Simulation summary

Crystal & Symmetry & System & Method & Remark & Minimum eigenvalue of ΔPij = Pij(saddle) − ⟨Pij(ground state)⟩, averaged over orientations, P being the elastic dipole tensor (positive for expansion) [eV] & Middle principal value of the elastic dipole difference between the transition state and the orientational average of the ground state, positive for expansion [eV] & Largest principal value of the saddle-point elastic dipole tensor relative to the orientationally averaged ground-state dipole tensor (positive for lattice expansion) [eV] \\
\hline
wurtzite BeO & P63mc & N migration by the interstitial mechanism, path: the lowest for long-range travel, charge -1 & HSE06 & not checked against measurements & -9.5 & -5.9 & 14.9 \\